DFT results

YLu3Sc4In2N10 (C2) by MACE-MPA-0 (machine-learned potential) => enthalpy of formation -1.48 eV atom⁻¹
tetragonal Au5Ag4 intermetallic (I4/mmm, tetragonal) by HSE06 (remark: doubtful: it includes the strain energy of another functional's geometry) => enthalpy of formation -0.05 eV atom⁻¹
ThSi2-type YSi2 (I41/amd) by r²SCAN+SOC => enthalpy of formation -0.58 eV atom⁻¹
rhombohedral As3Se4 (R-3m, rhombohedral) by rVV10 => enthalpy of formation -0.03 eV atom⁻¹
Ag2Cu5Al5 (P3m1) by PET-OMat-S (machine-learned potential) => enthalpy of formation -0.03 eV atom⁻¹
monoclinic CaPb2SnTe3S (Pm, monoclinic) by PBEsol => enthalpy of formation -0.69 eV atom⁻¹
monoclinic molybdenum palladium selenide (MoPdSe4) (P21/c, monoclinic) by r2SCAN (remark: doubtful: a missing or small moment may come from starting with too little spin, or none) => enthalpy of formation -0.32 eV atom⁻¹
α-NiMoO4 by r²SCAN+rVV10 => enthalpy of formation -1.86 eV atom⁻¹ [experiment: formation enthalpy -251.3 kcal/mol (298 K)]
cubic Zn4Se5O3 (P-43m, cubic) by WC (remark: doubtful: it includes the strain energy of another functional's geometry) => enthalpy of formation 0.11 eV atom⁻¹
MnCu3In4 (I4/mmm) by SevenNet-0 (machine-learned potential) => enthalpy of formation 0.13 eV atom⁻¹
monoclinic cesium rubidium chromium selenide (Cs2RbCr3Se6) (Cm, monoclinic) by PBEsol => enthalpy of formation -0.75 eV atom⁻¹
SrSnF6 (Fm-3m) by r²SCAN+D3(BJ) => enthalpy of formation -3.33 eV atom⁻¹
monoclinic indium gallium telluride (In3Ga2Te5) (C2/m, monoclinic) by r²SCAN+SOC (remark: doubtful: it includes the strain energy of another functional's geometry) => enthalpy of formation -0.31 eV atom⁻¹
rhombohedral potassium iridium selenide (KIrSe2) (R-3m, rhombohedral) by r2SCAN => enthalpy of formation -0.77 eV atom⁻¹
trigonal rubidium sodium rhodium chloride (Rb2NaRhCl6) (P-3m1, trigonal) by mBEEF (remark: doubtful: it includes the strain energy of another functional's geometry) => enthalpy of formation -1.71 eV atom⁻¹
tetragonal Li2La4AgAuO4Se4 (I-42m, tetragonal) by PBEsol+D3 (remark: doubtful: it includes the strain energy of another functional's geometry) => enthalpy of formation -2.31 eV atom⁻¹
hexagonal calcium zinc germanide (CaZnGe) (P-62m, hexagonal) by SevenNet-l3i5 (machine-learned potential) => enthalpy of formation -0.50 eV atom⁻¹
monoclinic SnTeO5 (C2/c, monoclinic) by MACE-MPA-0 (machine-learned potential) => enthalpy of formation -1.18 eV atom⁻¹
SrZrPI (R3m) by PET-OMat-S (machine-learned potential) => enthalpy of formation -1.07 eV atom⁻¹
monoclinic BaPdIn intermetallic (C2/m, monoclinic) by HSE06 (remark: doubtful: it includes the strain energy of another functional's geometry) => enthalpy of formation -0.72 eV atom⁻¹
orthorhombic Co2Pd2Ni3 intermetallic (Imm2, orthorhombic) by SevenNet-0 (machine-learned potential) => enthalpy of formation 0.09 eV atom⁻¹
monoclinic niobium selenide (Nb2Se) (C2/m, monoclinic) by MS0 (remark: doubtful: it includes the strain energy of another functional's geometry) => enthalpy of formation -0.54 eV atom⁻¹
trigonal CaZn2Bi2 intermetallic (P-3m1, trigonal) by r²SCAN+SOC => enthalpy of formation -0.34 eV atom⁻¹
TiSiNbGe3 (C2) by HSE06 (remark: doubtful: it includes the strain energy of another functional's geometry) => enthalpy of formation -0.45 eV atom⁻¹